Formula & Space group & Case & Functional & Remark & Result \\
\hline
CoSi2 (cobalt disilicide) & - & [11-2]-oriented open step edge on the (111) face, CaF2 type, unreconstructed, intact Si-Co-Si terrace layer, step height 1 layer, vicinal plane (597), terrace width 13.2 Å, 3rd lowest-energy edge (PBEsol, midpoint μ), min. CN = 4 at Co, ΔN_Si = −1 per period vs. bulk + terraces & r2SCAN+rVV10 on rescaled PBEsol geometries & this method missed its lab check & step formation energy per period (chemical potentials midway between the pure elements' limits) 2244 meV; step formation energy per length (chemical potentials midway between the pure elements' limits) 345.2 meV/Å; step formation energy per period (Co-rich, at pure Co's chemical potential) 1920 meV; step formation energy per period (Si-rich, at pure Si's chemical potential) 2568 meV \\
TiN (titanium nitride) & Fm-3m & step B, running along a close-packed row and exposing a triangular microfacet, on the titanium-terminated (111) surface, step one layer high on the unreconstructed (332) vicinal surface (terrace width 13.8 Å), edge termination lowest in PBEsol energy at midway μ, least-coordinated atom Ti, 3-fold, N-rich by 0.67 atoms per period relative to bulk and terrace stoichiometry & LDA on rescaled PBEsol geometries & the same calculation in r2SCAN+rVV10 missed its lab check; the unreconstructed terrace may be unstable against steps & step formation energy per period (chemical potentials midway between the pure elements' limits) -553 meV; step formation energy per length (chemical potentials midway between the pure elements' limits) -187.0 meV/Å; step formation energy per period (Ti-rich, at pure Ti's chemical potential) 899 meV; step formation energy per period (N-rich, at pure N's chemical potential) -2005 meV \\
Co (cobalt) & P63/mmc & [-12-10] step on the (10-10) surface, monolayer-high step on the unreconstructed (20-21) vicinal surface, 7.9 Å wide terraces with closely spaced top two planes, PBEsol minimum-energy edge termination with 8-fold coordinated Co as its least coordinated atom & RPBE on rescaled PBEsol geometries & the same calculation in r2SCAN+rVV10 missed its lab check & step formation energy per period 269 meV; step formation energy per length 107.1 meV/Å \\
W & Im-3m & step along [-111] on the (211) surface, unreconstructed, one layer high, from the vicinal (312) surface with terraces 6.7 Å wide & RPBE on rescaled PBEsol geometries & the same calculation in r2SCAN+rVV10 missed its lab check & step formation energy per period 152 meV; step formation energy per length 54.8 meV/Å \\